Computed values

Formula & Case & Functional & Remark & Binding energy Eb of the hafnium 4f7/2 level with respect to the vacuum level of the surface without adsorbates (calibrated to one measured line) [eV] \\
\hline
amorphous HfO2 with 6.7 OH per nm² & surface Hf atom (bonded to 6 O, and to F of the adsorbate; 3.0 Å below the adsorbate-free surface's top heavy atom) beside reacted HF (split into F (on Hf) and H (on O)), coverage 0.84 per nm² & HSE06 ΔSCF on r2SCAN+rVV10 geometries & its lab check passed, but had no case like this; one small patch, and a learned potential made the glass; its calibration, in a metal, may not carry over; other products may be lower; less sure for a transition metal in a compound & 21.14 \\
OH-terminated α-cristobalite SiO2(101) bearing 4.9 single Si–OH groups per square nanometer & Hf atom (in C6H16HfN2; bonded to 2 N, and to 2 O of the surface) of the adsorbed product of the step O-Hf(NEtMe)3* + H → O-Hf(NEtMe)2* + HNEtMe (earlier: Hf(NEtMe)4 binds at O-H and loses NEtMe as HNEtMe), θ = 0.61 nm⁻² & HSE06 ΔSCF on r2SCAN+rVV10 geometries & its lab check passed, but had no case like this; its calibration, in a metal, may not carry over; the product may have lower forms; about the mean of a spin-split line; less sure for a transition metal in a compound & 20.72 \\